Simulation summary

crystal; space group; case; method; remark; result
CsBiN; C2/m, monoclinic; phosphorus atom occupying a nitrogen lattice site, 1/8 substitution; LDA; doubtful: it includes the strain energy of another functional's geometry; substitutional energy 0.47 eV
Zr5CuSb3; P6_3/mcm, hexagonal; sodium atom occupying a zirconium lattice site (8-fold site), 1/20 substitution; PBEsol; -; substitutional energy 1.69 eV
Ga3Al3PAs5; Pmm2, orthorhombic; silicon atom occupying a gallium lattice site (next to 3 As and 1 P), 1/6 substitution; HSE06; -; "calculated width of the largest electronic gap close to E_F 1.742 eV; calculated electronic gap between occupied and empty levels 0.000 eV"
NiBiAsO5; P-1, triclinic; cobalt atom occupying a nickel lattice site, 1/4 substitution; optB88-vdW; -; "total spin moment m_s of the cell 9 μ_B; largest atomic spin magnetic moment 2.607 μ_B"